Computed values

With RPBE, we obtain for the (10-10) surface of Y2Ge [P-62m] an Ead of H using RPBE of -0.98 eV.
Calculations on the (110) surface of NaAlTe2 [I-42d] with RPBE yield an Ead of H using RPBE of 0.82 eV.
Calculations on a (110) slab of SrAu₉Zn₂ [I4₁/amd, No. 141] with RPBE yield an Ead of H using RPBE of -0.026 eV, an adsorption energy of CO calculated with the RPBE functional of -0.29 eV and a RPBE adsorption energy difference ΔE_H − ΔE_CO of 0.27 eV.
Calculations on the (10-10) surface of Sc5MgIn3 [P63/mcm] with RPBE yield an Ead of H using RPBE of -1.10 eV.